At the PBEsol level, TaCu₂LiSe₂S₂ (space group P2, No. 3) (remark: doubtful) shows a hole mass (harmonic mean over directions) of 0.745 m_e. At the LDA level, a nanosheet of SnSSe (space group P2/m, No. 10) (1L) shows an ionization energy of 6.23 eV. According to PET-OMat-S (machine-learned potential), a neutral V_Cu center (site 4 of 5) in Cu₅Pt (space group Cm, No. 8) (36-atom host supercell, Cu-rich regime) has a formation energy of 1.21 eV. At the r²SCAN level, Ni₃RhRu (space group Cm, No. 8) shows a mean distance from Ni to its 12 nearest neighbours of 2.553 Å.